DFT results

When gaseous BFCl2⁻ (doublet, anion of: dichlorofluoroborane) is calculated with ωB97X-D3(BJ), the r(B-F) is 1.380 Å, the centre-to-ligand B–Cl distance is 1.885 Å, the Cl–B–Cl angle is 111 deg and the θ(Cl–B–F) is 111 deg.
We ran r2SCAN meta-GGA on Cl on the Al site at the coincidence interface between RhAl(110) and O-terminated α-quartz SiO2(0001) (interfacial solute density of one atom per 1.25 nm², 10:6 surface cells in coincidence at 0°, SiO2 side strained by 0.9% and -1.1%) (remark: this method missed its lab check; an idealized interface, with no sites tried inside the SiO2; the partner has distorted; a lower structure may exist; a lower, rearranged form isn't counted; the conductor would break within itself first; the fracture surfaces are metastable; the bare oxygen-rich face may have a lower form) and found that its Rice-Wang change in work of separation per solute atom, solute on the RhAl fracture surface (negative if embrittling) is -3.91 eV and its change in interfacial work of separation ΔW_sep per area, solute on the RhAl side after fracture is -0.50 J m⁻².
When an In atom (with a share of the trapped electrons; neighbours O at 2.08, 2.16, 2.35 and 2.42 Å; nearest metal Ga at 2.67 Å; 1.68 Å from the defect) at an O vacancy (charge 0; the missing O was bonded to 1 In and 1 Ga; nearest metals Ga at 1.6 Å, In at 1.7 Å, Ga at 2.8 Å, Zn at 3.0 Å and Ga at 3.7 Å) in amorphous In-Ga-Zn oxide (In:Ga:Zn = 1:4:1) is calculated with HSE06 ΔSCF on r2SCAN geometries (remark: not checked against measurements; a learned potential made the glass), the In 3d binding energy relative to the average for indium in the defect-free film is -0.31 eV.
We ran rev-vdW-DF2 + harmonic transition-state theory on outward diffusion of N at the Cu(100) surface (1.7 N atoms/nm², from its most stable site 2.15 to 4.3 Å deep to that up to 2.15 Å deep) and found that its lg(k/s⁻¹) at 200 °C is 3.5, its lg(k/s⁻¹) at 300 °C is 5.1 and its lg(k/s⁻¹) at 400 °C is 6.3.